| crystal | system | method | remark | ¹⁷O quadrupolar coupling constant C_Q [MHz] |
|---|---|---|---|---|
| amorphous Ga2O3 (a-Ga2O3) | O atom (bonded to 3 Ga; 2.97 Å from the defect) at an O vacancy holding one H (charge -1; as H on metal; the missing O was bonded to 3 Ga; nearest metals Ga at 1.6 Å, Ga at 1.6 Å, Ga at 2.1 Å, Ga at 3.3 Å and Ga at 3.4 Å) | LAK on r2SCAN geometries | such values missed their lab check; a learned potential made the glass; metals trap two of the electrons, and in HSE06 such forms are almost never as stable as charge +1 | 5.40 |
| non-crystalline InGaZnO4 formed by cooling at 270 kelvin per picosecond | O atom (bonded to 2 In, 1 Ga and 1 Zn; 3.04 Å from the defect) at an O vacancy holding one H (charge -1; as H on metal; the missing O was bonded to 2 In and 1 Ga; nearest metals Zn at 1.7 Å, In at 2.0 Å, In at 2.5 Å, Zn at 3.0 Å and Ga at 3.5 Å) | LAK on r2SCAN geometries | such values missed their lab check; a learned potential made the glass; it may ionize in a larger cell; metals trap two of the electrons, and in HSE06 such forms are almost never as stable as charge +1 | 1.67 |
| a-InGaO (In:Ga = 2:1) | O atom (bonded to 1 In and 2 Ga; 2.44 Å from the defect) at an O vacancy holding one H (charge +1; as H on metal; the missing O was bonded to 3 In and 1 Ga; nearest metals In at 2.1 Å, Ga at 2.1 Å, In at 2.4 Å, In at 2.6 Å and In at 3.3 Å) | LAK on r2SCAN geometries | such values missed their lab check; a learned potential made the glass | 4.78 |
| amorphous mixed oxide of indium, gallium and zinc in the atomic proportions 5:1:3 | O atom (bonded to 2 In and 2 Zn; 3.07 Å from the defect) at an O vacancy holding one H (charge +1; as H on metal; the missing O was bonded to 3 In and 1 Zn; nearest metals Zn at 1.6 Å, In at 2.1 Å, In at 2.6 Å, Zn at 3.0 Å and In at 3.0 Å) | LAK on r2SCAN geometries | such values missed their lab check; a learned potential made the glass | -2.47 |